Computed values

DFT-PBEsol predicts that CoMn in Pm-3m (+1.2% biaxial strain parallel to (110)) has a total magnetic moment per atom of 2.00 μ_B/atom. DFT (LDA) gives ZrNiF6 in R-3m (lattice parameters set to PdZrF6 values) a total magnetic moment per atom of 0.25 μ_B/atom. DFT-PBEsol gives Ni7Pt in Fm-3m a total magnetic moment per atom of 0.61 μ_B/atom. DFT-HSE06 gives PdNiCo4Y6 in I4/mmm a total magnetic moment per atom of 0.19 μ_B/atom.